1. zinc-blende GeSi [F-43m], Pd on Ge's site, ordered model, neutral, 1e20 defects/cm³: PBEsol (partly with r2SCAN force constants) + T-matrix and Boltzmann transport (remark: the same calculation in r2SCAN missed its lab check; rough, as its electronic state depends on the k-points; the real, disordered material conducts heat much less well; the force constants are rough) average phonon-defect relaxation rate 1/τ at 0.5 THz, force-constant change only 1.0 ns⁻¹, average phonon-defect relaxation rate 1/τ at 1 THz, force-constant change only 150 ns⁻¹, average phonon-defect relaxation rate 1/τ at 1.5 THz, force-constant change only 71 ns⁻¹, average phonon-defect relaxation rate 1/τ at 2 THz, force-constant change only 91 ns⁻¹, average phonon-defect relaxation rate 1/τ at 3 THz, force-constant change only 89 ns⁻¹, average phonon-defect relaxation rate 1/τ at 4 THz, force-constant change only 69 ns⁻¹
2. 4H-silicon carbide [P63mc, no. 186], W_i center, 4H polytype, neutral, 1e20 defects/cm³: PBEsol (partly with r2SCAN force constants) + T-matrix and Boltzmann transport (remark: the same calculation in r2SCAN missed its lab check; from a small supercell, whose images affect the defect strongly; the force constants are rough) average phonon-defect relaxation rate 1/τ at 2 THz, force-constant change only 0.16 ns⁻¹, average phonon-defect relaxation rate 1/τ at 3 THz, force-constant change only 0.94 ns⁻¹, average phonon-defect relaxation rate 1/τ at 4 THz, force-constant change only 4.1 ns⁻¹, average phonon-defect relaxation rate 1/τ at 6 THz, force-constant change only 140 ns⁻¹, average phonon-defect relaxation rate 1/τ at 8 THz, force-constant change only 170 ns⁻¹, average phonon-defect relaxation rate 1/τ at 12 THz, force-constant change only 210 ns⁻¹
3. zinc-blende gallium arsenide [F-43m, no. 216], P_As center, neutral, 1e20 defects/cm³: HSE06 (partly with r2SCAN force constants) + T-matrix and Boltzmann transport (remark: the same calculation in r2SCAN missed its lab check) average phonon-defect relaxation rate 1/τ at 0.5 THz, force-constant change only 0.00033 ns⁻¹, average phonon-defect relaxation rate 1/τ at 1 THz, force-constant change only 0.0066 ns⁻¹, average phonon-defect relaxation rate 1/τ at 1.5 THz, force-constant change only 0.057 ns⁻¹, average phonon-defect relaxation rate 1/τ at 2 THz, force-constant change only 0.61 ns⁻¹, average phonon-defect relaxation rate 1/τ at 3 THz, force-constant change only 3.8 ns⁻¹, average phonon-defect relaxation rate 1/τ at 4 THz, force-constant change only 0.046 ns⁻¹
4. ZnInGaO4 [R3m], Ta on In's site, ordered model, charge +2, no free-carrier scattering, 1e20 defects/cm³: PBEsol (partly with r2SCAN force constants) + T-matrix and Boltzmann transport (remark: the same calculation in r2SCAN missed its lab check on dopants that give free carriers; the defect's scattering is probably a little low; the real, disordered material conducts heat much less well) average phonon-defect relaxation rate 1/τ at 0.5 THz, force-constant change only 0.019 ns⁻¹, average phonon-defect relaxation rate 1/τ at 1 THz, force-constant change only 0.26 ns⁻¹, average phonon-defect relaxation rate 1/τ at 1.5 THz, force-constant change only 2.0 ns⁻¹, average phonon-defect relaxation rate 1/τ at 2 THz, force-constant change only 43 ns⁻¹, average phonon-defect relaxation rate 1/τ at 3 THz, force-constant change only 46 ns⁻¹, average phonon-defect relaxation rate 1/τ at 4 THz, force-constant change only 74 ns⁻¹